We ran SG4 on Ga$_3$Al$_3$As$_2$Sb$_4$ in P3m1, no. 156 and found that its formation energy is -0.08 eV/atom.

When BaPt$_2$B$_2$ in I4/mmm, no. 139 is calculated with MS-PBEl, the formation energy is -0.37 eV/atom.

When Ga$_6$N$_3$P$_2$As in Pmm2, no. 25 is calculated with DFT-PBEsol, the formation energy is -0.26 eV/atom.

We ran DFT (r2SCAN) on Sr4Bi3SbO14 in C2/m and found that its formation energy is -2.02 eV/atom.

When Ni$_7$Ga in I4/mmm, no. 139 is calculated with hybrid DFT (HSE06) (remark: doubtful), the formation energy is -0.19 eV/atom.

We ran PET-OMat-S (machine-learned potential) on Co$_3$Ga$_2$Zn$_2$ in R$\bar{3}$m, no. 166 and found that its formation energy is -0.09 eV/atom.

When Ir$_7$GeSi$_6$ in P4/mmm, no. 123 is calculated with SevenNet-0 (machine-learned potential), the formation energy is -0.44 eV/atom.

We ran DFT (r2SCAN) on ordered Ga$_2$BiAs$_{0.75}$Sb$_{0.25}$ in P3m1, no. 156 and found that its formation energy is -0.13 eV/atom.

We ran DFT (r2SCAN) on K3RhClF5 in Cm and found that its formation energy is -2.43 eV/atom.

We ran DFT-PBEsol on Ga5Al3Bi8 in Amm2 and found that its formation energy is 0.08 eV/atom.

When ordered La$_2$Zr$_{1.5}$Ti$_{0.5}$BiSb in C2, no. 5 is calculated with r2SCAN+D3(BJ)-ATM (remark: doubtful: it includes the strain energy of another functional's geometry), the formation energy is -0.82 eV/atom.

We ran DFT (LDA) on W$_5$TaNi$_2$ in P$\bar{4}$m2, no. 115 (remark: doubtful: it includes the strain energy of another functional's geometry) and found that its formation energy is 0.11 eV/atom.

We ran rev-vdW-DF2 on La2Bi2O4I3Br in I4mm and found that its formation energy is -2.18 eV/atom.

When HfNbS4 in C2/m is calculated with rev-vdW-DF2, the formation energy is -1.42 eV/atom.

When SnGe$_2$SeTe$_2$ in Immm, no. 71 is calculated with DFT (r2SCAN), the formation energy is -0.11 eV/atom.

When La$_3$ScPt$_4$ in P4/mmm, no. 123 is calculated with mBEEF (remark: doubtful: it includes the strain energy of another functional's geometry), the formation energy is -1.15 eV/atom.